Simulation summary

1. WInO4 (space group P21/c), (001) surface, 10.6 Å film: PET-OMAD-S (machine-learned potential) surface energy 0.63 J/m2
2. 2H-NbSe2 (space group P63/mmc), Sb substituting for Nb, 1 in 8: rVV10 density of states within about 0.4 eV of the Fermi level 0.679 states/eV per atom